First-principles data

At the r²SCAN+rVV10 level, a gain peak (mostly the symmetric P-H stretch of PH2 bonded to Si) in the infrared difference spectrum (after less before, reacting groups only, field normal to the surface, 20 cm-1 line width) of the step PH3(g) → PH2* + H* (at two neighbouring top atoms (bare Si and bare Si)) on otherwise H-passivated (111) surface of Si (in-plane cell area of 1.2 nm²) (remark: not checked against measurements; this method's intensities are noisy on Si and Ge, and weak ones by twofold or more; the product may have lower forms) shows a height-matched single-line IR intensity gained per simulation cell of 2.3 km/mol.
At the r²SCAN+rVV10 level, a gain peak (mostly the symmetric C-H stretch of CH3 bonded to O) in the infrared difference spectrum (after less before, reacting groups only, field normal to the surface, 20 cm-1 line width) of the step O-H* + Si(nPr)(OMe)3 → O-Si(nPr)(OMe)2* + MeOH on hydroxylated α-cristobalite SiO2(101) (single silanols, 4.9 OH/nm²) (in-plane cell area of 1.6 nm²) (remark: not checked against measurements; the product may have lower forms) shows a height-matched single-line IR intensity gained per simulation cell of 46 km/mol.